Calculated properties

When an O atom (bonded to H and O; donating an H bond to O) of intact adsorbed H2O2 on bare m-HfO₂(1̄11) surface (θ = 0.76 nm⁻²) is calculated with r2SCAN ΔSCF on r2SCAN+rVV10 geometries (remark: not checked against measurements; at best metastable, as a reacted form is lower), the initial-state effect on the oxygen 1s binding-energy shift with respect to O bound to H and O in gas-phase H₂O₂ is -0.19 eV.
We ran r2SCAN ΔSCF on r2SCAN+rVV10 geometries on an O atom (in C5HF6O2; bonded to C, and to Cu of the surface; one of 2 alike) of reacted hexafluoroacetylacetone (enol) (split into C5HF6O2 (on Cu) and H (on O)) on clean Cu₂O(111) surface (θ = 0.81 nm⁻²) (remark: its lab check passed, but had no case like this; another termination may be more stable; the surface is metastable, as it has a lower form; includes a rearrangement of the slab; other products may be lower) and found that its initial-state term of ΔEB(O 1s) relative to the substrate line is 0.62 eV.
We ran r2SCAN ΔSCF on a defect pair of Sr on the Hf site and Sr on the Hf site in HfZrO₄ (hafnium zirconium oxide) [Pc, monoclinic] (polar orthorhombic phase, Hf and Zr in alternate (001) planes, charge -2, atom: O with 1 O at 1.50 Å, 1 Zr at 2.11 Å, 2 Sr at 2.34 to 2.47 Å and 1 Hf at 2.81 Å, 2.3 Å from the defect) (remark: such values missed their lab check) and found that its initial-state component of the oxygen 1s XPS chemical shift, referenced to the same crystallographic site in the defect-free host is 2.38 eV.
When an O atom (in HO2; bonded to O, and to C of the surface) of reacted O2 (turned into HO2 (with H from the slab, on C)) on (101)-oriented α-cristobalite SiO₂ with 4.9 × 10¹⁴ surface OCH₃ groups/cm² (θ = 0.61 nm⁻²) is calculated with r2SCAN ΔSCF on r2SCAN+rVV10 geometries (remark: not checked against measurements; other products may be lower), the initial-state O 1s chemical shift referenced to O bonded to 2 H atoms in the free H₂O molecule is 1.37 eV.
We ran r2SCAN ΔSCF on r2SCAN+rVV10 geometries on a surface O atom (bonded to O and 3 La; 2.7 Å below the adsorbate-free surface's top heavy atom) beside reacted F2 (split into 2 × F (on La)) on La₂O₃(0001) (hexagonal, hydroxylated, 10.0 OH/nm²) (θ = 0.83 nm⁻²) (remark: its lab check passed, but had no case like this; one of several forms of this termination; the surface is metastable, as it has a lower form; the substrate's O line converged slowly; other products may be lower) and found that its initial-state term of ΔEB(O 1s) relative to the substrate line is 2.47 eV.
When an O atom (bonded to 1 Si at 1.62 Å and 2 Hf at 2.19 to 2.23 Å; 2.3 Å from the defect's centre; at the interface) at an O vacancy (charge +1; spin moment 1 μB; 0.7 Å into the monoclinic HfO2 from the interface) in a stack of monoclinic HfO₂(001) film on an amorphous SiO₂ substrate is calculated with PBEsol ΔSCF on HSE06 geometries (remark: atoms' shifts narrowly missed their lab check; one small model of the interface), the initial-state part of the defect-induced O 1s BE shift (same atom, with vs. without the defect) is 0.89 eV and the ΔEB^final(O 1s), screening term only, vs. the same atom without the defect is -0.14 eV.
We ran PBEsol ΔSCF on HSE06 geometries on an O atom (bonded to 1 Al at 1.82 Å and 2 Zr at 2.09 to 2.11 Å; 2.4 Å from the defect's centre; at the interface) at an O vacancy (charge +1; spin moment 1 μB; 1.8 Å into the amorphous ZrO2 from the interface) in a stack of ZrO₂ on Al₂O₃ (both amorphous) (remark: atoms' shifts narrowly missed their lab check; one small model of the interface) and found that its ΔE_init(O 1s) relative to the mean binding energy inside defect-free a-ZrO₂ is 0.42 eV and its screening contribution to the O 1s binding-energy shift with respect to the average inside the a-ZrO₂ without the defect is 0.28 eV.
When an O atom (bonded to H and O, and to Ga of the surface) of intact adsorbed H2O2 on clean GaN(101̄0) surface (θ = 1.01 nm⁻²) is calculated with r2SCAN ΔSCF on r2SCAN+rVV10 geometries (remark: not checked against measurements; at best metastable, as a reacted form is lower), the initial-state effect on the oxygen 1s binding-energy shift with respect to O bound to H and O in gas-phase H₂O₂ is 1.77 eV.
We ran r2SCAN ΔSCF on r2SCAN+rVV10 geometries on an O atom (bonded to C, and to Mg of the surface; one of 2 alike) of intact adsorbed CoCp(CO)2 on clean MgO(100) surface (θ = 0.71 nm⁻²) (remark: not checked against measurements) and found that its initial-state part of the O 1s shift (relative to O bonded to C in gaseous CoCp(CO)2) is 0.62 eV.
When an O atom (bonded to C, and to Si of the surface) of intact adsorbed HCOOH on clean p(2×2)-reconstructed Si₀.₅Ge₀.₅(100) surface with asymmetric dimers (θ = 0.82 nm⁻²) is calculated with r2SCAN ΔSCF on r2SCAN+rVV10 geometries (remark: not checked against measurements; one random arrangement of the alloy), the initial-state contribution to the O 1s core-level shift relative to O bonded to C in gas-phase HCOOH is 2.95 eV.
When an O atom (bonded to 1 Ga at 1.86 Å, 1 Hf at 2.08 Å and 1 In at 2.12 Å; 2.1 Å from the defect's centre; 1.8 Å into the amorphous InGa3Zn2O8 from the interface) at a Ga vacancy with added 3 H (charge +3; spin moment 1 μB; 2.4 Å into the amorphous InGa3Zn2O8 from the interface) in a stack of HfO₂ on InGa₃Zn₂O₈ (both amorphous) is calculated with PBEsol ΔSCF on HSE06 geometries (remark: atoms' shifts narrowly missed their lab check; one small model of the interface; includes a wider rearrangement of the stack; an unsure alignment; atoms move off their sites), the initial-state part of the defect-induced O 1s BE shift (same atom, with vs. without the defect) is 0.70 eV and the ΔEB^final(O 1s), screening term only, vs. the same atom without the defect is -0.06 eV.